Li3ZnScS4 (Pm) by PBEsol → formation energy -1.37 eV atom⁻¹
ordered Ba0.5Ca0.5P3 (No. 1) by HSE06 → calculated Eg^dir 0.80 eV
Hg3BeTe2Cl4 (No. 156) by r2SCAN+rVV10 → formation energy -0.87 eV atom⁻¹
NaPdGe (No. 198) by r2SCAN → mass density 4.84 g/cm³, Fermi-level density of states 0.476 per eV per atom
NaClO4 (No. 152) by PBE → formation energy -0.55 eV atom⁻¹ [measured: NaClO4 (Cmcm): formation enthalpy = -378 kJ/mol]
U2In3Sn3 (Pmmm) by r2SCAN → magnetic moment 0.00 μ_B/atom
Zr5Al3 (No. 140) by r2SCAN → shear modulus G 58 GPa, elastic modulus (E) 147 GPa
EuAl2Se4 (No. 66) by r2SCAN+rVV10 → formation energy -1.43 eV atom⁻¹
Na2LiSb (No. 194) by HSE06 → calculated VBM–CBM gap 1.33 eV
Mn5O8 (No. 216) by PBE → mass density 4.83 g/cm³, ΔE vs. competing phases 28 meV/atom, cohesive energy (E_coh) 5.06 eV atom⁻¹, Fermi-level density of states 0.19 per eV per atom [measured: Mn5O8 (phase not stated): density = 4.85 g/cm³ (293 K)]
Rb2FeI4 (No. 4) by r2SCAN+U+rVV10 → volume 43.0 Å³ per atom
SrSiS3 (P212121), start: r²SCAN by G0W0@r2SCAN → minimum direct G0W0 band gap (r2SCAN starting point) 5.27 eV, smallest vertical gap minus band gap by single-shot GW on r2SCAN orbitals 0.27 eV
InGaTe2 (Cm) by r2SCAN → volume 34.6 Å³ per atom
LuTe3 (Cmcm) by rev-vdW-DF2 → mass density 7.94 g/cm³, ΔE vs. competing phases 9 meV/atom, Fermi-level density of states 0.26 per eV per atom
CsRbGeF6 (No. 216) by HSE06 → magnetic moment 0.00 μ_B/atom
Ni2CrO5 (No. 141) by a study of an altermagnet's splitting in HSE06 (with r2SCAN+U+rVV10's k-mesh correction) (remark: from a coarse k-mesh) → average altermagnetic spin splitting (HSE06) 0.071 eV
KFeCr2O8 (No. 12) by PBEsol+DMFT at 600 K → proportion of states on the magnetic ions at that gap's poorer edge 2 %
RhSiB (No. 216) by r2SCAN → formation energy 0.18 eV atom⁻¹
RbAlC (No. 12) by HSE06 → calculated Eg^dir 1.87 eV
SrMnAsF (P4/nmm) by r2SCAN+rVV10 → formation energy -2.25 eV atom⁻¹
Zr3Co5Al3 (No. 156) by PBE → ΔE vs. competing phases 21 meV/atom
LaNi2ZnSi (No. 107) by r2SCAN → shear modulus G 20 GPa, elastic modulus (E) 55 GPa
Y2Hf3Os3Ir2 (P4mm) by PBE → volume 18.5 Å³ per atom
Li3Co2GaO6 (No. 164) by r2SCAN+U → calculated VBM–CBM gap 2.91 eV
Mn4TiS8 (C2/m) by PBEsol → maximum on-site magnetic moment 1.89 μ_B, magnetic polarization J 0.00 T, magnitude of the spin polarisation P at the Fermi energy 0.0 %, lowest energy among non-FM spin configurations, referenced to FM -17 meV per magnetic atom
ordered In0.5Al0.5N (No. 33) by r2SCAN → mass density 5.54 g/cm³, ΔE vs. competing phases 13 meV/atom, cohesive energy (E_coh) 4.74 eV atom⁻¹
Ti6RhSb (Pm-3) by PBE → mass density 6.34 g/cm³, ΔE vs. competing phases 27 meV/atom, cohesive energy (E_coh) 5.41 eV atom⁻¹, Fermi-level density of states 1.26 per eV per atom
Ta5Ge3B (No. 193) by r2SCAN → calculated VBM–CBM gap 0.00 eV
HfNbGaC (R3m) by r2SCAN → magnetic moment 0.00 μ_B/atom
CaS2O6 (P21/c) by an optimally tuned hybrid → calculated VBM–CBM gap 9.73 eV
LiPt7 (No. 225) by the RPA on formation and cohesion (on PBEsol's orbitals) → E_f (RPA) -0.24 eV atom⁻¹
Ca2Gd (No. 164) by PBE → formation energy 0.10 eV atom⁻¹